Relaxed structures from a DFT study of the gas-phase ligand exchange Nb(CH3)3Cl2 + Zn(C2H5)2 → Nb(C2H5)(CH3)3Cl + Zn(C2H5)Cl

They can include metastable forms and fragments. Learned potentials proposed many of the starting structures.

A free molecule (5 C, 1 Cl, 14 H and 1 Nb atoms, singlet), relaxed in ωB97X-D3(BJ):
21
pbc="F F F"
Nb 0.433 -0.741 -0.609
C 1.155 0.121 1.209
H 1.321 -0.79 1.82
H 2.165 0.45 0.888
C 0.442 1.204 2.004
H 0.3 2.112 1.397
H -0.553 0.863 2.333
H 1.004 1.496 2.908
C -1.287 -0.552 -1.898
H -1.752 -1.55 -1.979
H -2.051 0.168 -1.568
H -0.932 -0.259 -2.902
C -1.103 -1.489 0.713
H -0.667 -1.882 1.646
H -1.831 -0.702 0.967
H -1.644 -2.308 0.21
C 0.731 1.275 -1.326
H 0.765 1.252 -2.429
H 1.68 1.696 -0.958
H -0.094 1.94 -1.023
Cl 1.92 -2.306 -1.402

The products' complex (7 C, 2 Cl, 19 H, 1 Nb and 1 Zn atoms, singlet), relaxed in ωB97X-D3(BJ):
30
pbc="F F F"
Nb -1.12 -0.107 -0.613
C -2.365 1.49 0.212
H -2.357 1.554 1.309
H -3.408 1.419 -0.128
H -1.946 2.429 -0.19
C -2.06 0.67 -2.391
H -1.784 -0.085 -3.154
H -1.695 1.65 -2.731
H -3.156 0.692 -2.305
C -2.688 -1.598 -0.429
H -2.653 -2.129 -1.398
H -2.624 -2.346 0.373
H -3.659 -1.08 -0.367
Cl 0.858 0.319 -2.137
Cl 0.246 -2.308 -0.299
Zn 2.079 -0.981 -0.653
C 3.939 -0.862 -0.045
H 4.183 -1.76 0.547
H 4.589 -0.899 -0.936
C 4.236 0.408 0.767
H 4.003 1.323 0.198
H 3.646 0.449 1.698
H 5.299 0.472 1.06
C 0.189 0.638 0.959
H 1.263 0.39 0.958
H 0.114 1.726 1.086
C -0.593 -0.182 1.964
H -0.002 -0.993 2.409
H -1.071 0.419 2.749
H -1.464 -0.72 1.485

The reactants' complex (7 C, 2 Cl, 19 H, 1 Nb and 1 Zn atoms, singlet), relaxed in ωB97X-D3(BJ):
30
pbc="F F F"
Nb 1.863 0.483 -0.367
C 3.294 1.058 1.096
H 3.141 2.121 1.347
H 4.327 0.902 0.755
H 3.108 0.457 2.003
C 1.224 1.929 -1.785
H 1.163 1.485 -2.791
H 0.256 2.372 -1.516
H 2.002 2.714 -1.793
C 1.167 -1.529 -0.375
H 0.712 -1.762 -1.352
H 2.039 -2.188 -0.229
H 0.447 -1.726 0.433
Cl 3.538 -0.124 -1.843
Cl 0.198 1.152 1.135
Zn -1.926 -0.672 0.212
C -1.925 0.064 -1.608
H -2.499 -0.602 -2.277
H -0.897 0.055 -2.014
C -2.495 1.49 -1.684
H -3.559 1.516 -1.394
H -1.969 2.181 -1.003
H -2.429 1.921 -2.699
C -2.201 -1.469 1.983
H -3.017 -2.211 1.907
H -2.601 -0.663 2.626
C -0.986 -2.109 2.669
H -0.604 -2.977 2.105
H -1.222 -2.472 3.685
H -0.151 -1.395 2.771
